First-principles data

## Al(CH3)2ClF* → Al(CH3)ClF* + CH3* on Al/Rh-terminated RhAl(110)
r2SCAN+rVV10//rev-vdW-DF2 results
remark: this method puts whole depositions too far uphill
reaction energy (each species adsorbed separately): -0.54 eV

## amorphous In-Ga-Zn oxide (In:Ga:Zn = 2:2:1), O atom (bonded to 2 Ga and 1 Zn at 1.86 to 2.01 Å) (the lower in coupling of 2 such), defect-free, quenched sample 1
r2SCAN with semicore states results
remark: such values missed their lab check; a learned potential made the glass
quadrupole coupling C_Q of ¹⁷O: 5.32 MHz

## gas-phase EI fragmentation VOCl2 + e⁻ → [VOCl]⁺ + Cl + 2e⁻
CCSD(T)//ωB97X-D3(BJ) results
remark: not checked against measurements; some of this molecule's thresholds have a large triples correction
thermochemical threshold energy at 0 K: 12.91 eV

## amorphous InGaZnO4, O atom (bonded to 1 In, 1 Ga and 2 Zn; 3.15 Å from the defect) at an O vacancy holding two H (charge 0; as two H on metals; the missing O was bonded to 1 Ga and 2 Zn; nearest metals Zn at 1.5 Å, Zn at 2.7 Å, Zn at 2.8 Å, Zn at 3.5 Å and Ga at 3.5 Å)
r²SCAN results
remark: not checked against measurements; a learned potential made the glass; the structure isn't a minimum in HSE06; includes a lasting rearrangement of the glass; with the core hole its sign may differ
initial-state O 1s binding-energy shift (relative to its element's mean in the defect-free film): -0.14 eV
initial-state O 1s binding-energy shift (relative to the same atom without the defect): -0.36 eV

## single W adatom on W(110) with 25% of the surface-layer atoms replaced by In
r2SCAN+rVV10 results
remark: the adatom is metastable, as it's lower once it enters or rearranges the surface; the added element's arrangement is assumed
energy change on exchange with a surface atom: -1.787 eV

## HfO2 in the tetragonal P42/nmc structure with Cr replacing 6.25% of the cations, charge-balanced by vacancies on 1.56% of the O sites, stress-free, Hf30Cr2O63 SQS supercell, one configuration
GGA-PBEsol results
remark: not checked against measurements; the tetragonal cell is distorted, and is tetragonal only on average
mean optical permittivity: 5.15

## Si (space group No. 227), shear plane (001), shear direction [100], remaining stresses zero
r²SCAN results
remark: past the first instability in r2SCAN
strain normal to the plane (at 24.5% shear strain): 1.5 %
strain normal to the plane (at 25.6% shear strain): 1.4 %
strain normal to the plane (at 28% shear strain): 1.0 %
strain normal to the plane (at 31.5% shear strain): -0.4 %

## gallium arsenide (GaAs) (space group No. 216), Ga-site Be at the 30° As-core Shockley partial, Burgers vector 1/6⟨112⟩, line along ⟨110⟩, glide plane (111), core structure: glide set, with its core atoms paired along the line, one defect per 16.0 Å of line
dielectric-dependent r2SCAN hybrid on r2SCAN geometries results
remark: the same calculation in r2SCAN missed its lab check in Si; includes the potential of a charged line, which depends on the cell
binding energy to the dislocation (positive if they attract, charge -1): 0.25 eV